Simulation summary

Hf2Si2O5N2 in the amorphous state, one He atom
functional: rev-vdW-DF2 on r2SCAN+rVV10 geometries
remark: not checked against measurements; a learned potential made the glass; in some cells a structure isn't fully relaxed
barrier to diffusion (highest point of the easiest path through the glass, relative to the lowest site, median over 5 cells): 0.92 eV

HfAl2O5 in the amorphous state, one N2 molecule
functional: r2SCAN on r2SCAN+rVV10 geometries
remark: not checked against measurements; a learned potential made the glass; for the intact gas, which may also react with the glass; in some cells counted from a lower form of the glass, or the gas is partly an ion, which semilocal DFT favours, or one of the path's saddles is unconfirmed, so the barrier may be too low, or a lower path may be missing, or the gas reacts beyond the saddle
barrier to diffusion (highest point of the easiest path through the glass, relative to the lowest site, median over 5 cells): 3.72 eV

amorphous GeSe2, one HCl molecule, at one cell's bottleneck, centred 1.69 Å from the nearest atom of the undisturbed glass, closest contact H to Se 2.20 Å
functional: r2SCAN on r2SCAN+rVV10 geometries
remark: not checked against measurements; a learned potential made the glass; the gas only turns or shifts at the saddle; the barrier is only a lower bound for its path; a lower path may be missing; counted from a lower form of the glass; the top is approximate, as no saddle converged
barrier to diffusion (highest point of the easiest path through the glass, relative to the lowest site): 1.19 eV